DFT results

Within DFT (r2SCAN), the Fe-Rh-Al compound FeRh5Al4 (P4/mmm, No. 123) is found to have a density of states at the Fermi level of 0.27 per eV per atom.
BaAuGe2 (barium gold germanide) (Cmcm, No. 63) was studied in DFT (r2SCAN), where its density of states at the Fermi level equals 0.40 per eV per atom.
Mg5TiZn6 (Cmmm) was studied in DFT (r2SCAN), where its density of states at the Fermi level equals 0.37 per eV per atom.
Within DFT (r2SCAN), the Pt-Pd-In compound Pt2PdIn (P21/m, No. 11) is found to have a density of states at the Fermi level of 0.38 per eV per atom.